DFT results

Formula	Symmetry	Theory	Result	experimental value
LaAg2SnSe4	P2/m	r2SCAN+rVV10	interband part of Im ε(ω) at a photon energy of 3 eV 11; interband part of Im ε(ω) at a photon energy of 5 eV 10	-
rhombohedral CrHfN₂	R3̄m, no. 166	r2SCAN	volume-normalized absorption cross section of a small nanosphere in water (400–700 nm) 17 μm²/μm³; volume-normalized absorption cross section of a small nanosphere in water (700–1350 nm) 19 μm²/μm³	-
hexagonal Nd₃CuGeSe₇	P6₃, no. 173	r2SCAN+rVV10 shifted to the HSE06 gap	n_⊥c (λ = 589 nm) 3.16; refractive index along the c axis at 589 nm 3.03	-
tetragonal Ni₅PdPt₄	P4/mmm, no. 123	r2SCAN	magnetization 0.56 T; Fermi-level spin polarization -65 %	-
Hf3CoIrCuAl3	P-6	r2SCAN	computed E_g 0.00 eV	-
orthorhombic NaTl	Cmcm, no. 63	r2SCAN	heat of formation -0.12 eV per atom	NaTl (Fd-3m): formation enthalpy = -33.08 kJ/mol (298 K)
triclinic C₇H₈N₂O₃S	P1̄, no. 2	r2SCAN+rVV10	DOS effective mass m_d* of the conduction band 10 m_0; effective density of states for electrons at T = 300 K 8.5e+20 per cm³; energy separation to the next conduction band 0.11 eV; hole effective mass 29 m_0; valence band DOS mass 16 m_0; N_V (300 K) 1.6e+21 per cm³	-
hexagonal Ta₄AlB₁₀	P6/mmm, no. 191	r2SCAN	average QTAIM charge of Ta 1.50 e; average QTAIM charge of Al 2.34 e; average QTAIM charge of B -0.83 e	-